Computed values

[DFT-r2SCAN] La2Rh4InSn3 (space group P-4m2): 11 component of the elastic stiffness tensor in Voigt notation = 149 GPa, 12 component of the elastic stiffness tensor in Voigt notation = 91.7 GPa, 13 component of the elastic stiffness tensor in Voigt notation = 106 GPa, 33 component of the elastic stiffness tensor in Voigt notation = 152 GPa, 44 component of the elastic stiffness tensor in Voigt notation = 26.9 GPa, 66 component of the elastic stiffness tensor in Voigt notation = 29.0 GPa